DFT results

DFT (r2SCAN) gives a Ga atom (neighbours O at 1.81, 1.85 and 1.88 Å; H at 1.60 Å; nearest metal Ga at 2.90 Å; 1.6 Å from the defect) at an O vacancy holding one H (charge +1; as H on metal; the missing O was bonded to 1 In, 2 Ga and 1 Zn; nearest metals Ga at 1.8 Å, Zn at 2.1 Å, In at 2.3 Å, Ga at 2.3 Å and Ga at 3.4 Å) in a-InGaZnO₄ (remark: not checked against measurements; a learned potential made the glass; without the cell's charged background, about 0.2 eV higher per unit of positive charge; with the core hole its sign may differ) an initial-state Ga 1s core-level shift (CLS) from the mean Ga binding energy in the defect-free film of 0.00 eV and a ΔE_B(Ga 1s, initial state) with respect to the same site in the defect-free cell of 0.18 eV.